Calculated properties

With r2SCAN, we obtain for monoclinic diantimony pentoxide (Sb2O5) in C2/c a mean on site force constant (Sb) of 552 N/m and a mean on site force constant (O) of 254 N/m.

With r²SCAN+rVV10, we obtain for tetragonal BaLa2Se4 in I-42d a calculated least direct gap of 2.19 eV.

With r2SCAN, we obtain for cubic Ge3P4 in P-43m (T/K = 600) a frequency below which heat is carried in 100 nm grains (50%) of 90 cm-1 and a frequency below which heat is carried in 100 nm grains (90%) of 148 cm-1.

Calculations on InGeSe3 in P-31m with r²SCAN+rVV10 and r²SCAN yield a mean longitudinal polar phonon of 22 meV.